{"formula": "InGaSSe", "case": "atomically thin sheet", "xc": "PBEsol", "average in-plane Young's modulus of the sheet [N/m]": 63.53}